First-principles data

Crystal; System; Method; Remark; Shortest bond length F-Ru (to the surface) [Å]; Longest bond length F-Ru (to the surface) [Å]; Height above the adsorbate-free surface's top heavy atom [Å]
Ru(0001)-(2×2) with 0.25 ML of O in hcp sites; F atom (bonded to 3 Ru of the surface) of reacted SF4 (split into F3S (on Ru) and F (on Ru)), surface concentration Γ = 0.99 nm⁻²; r²SCAN+rVV10; other products may be lower; 2.19; 2.28; 0.5